{"formula": "TaNb3Se8", "sg": "R3m", "xc": "MACE-MPA-0 (machine-learned potential)", "remark": "doubtful: it includes the strain energy of another functional's geometry", "ΔE_mix vs. R3m TaSe2 and R3m NbSe2 [meV per atom]": -3.097}